According to HSE06 on r2SCAN geometries, an In atom (bonded to 7 O; to 6 O without the defect; 3.11 Å from the defect) at interstitial H (charge +1; as a hydroxyl; nearest metals Zn at 2.5 Å, In at 2.6 Å, In at 2.6 Å, In at 2.7 Å and Ga at 2.9 Å) in InGaZnO4 in a low-density amorphous state at 5.53 g/cm³ (remark: such values missed their lab check, which had only other elements; a learned potential made the glass) has a ¹¹⁵In quadrupolar coupling constant C_Q of 227 MHz.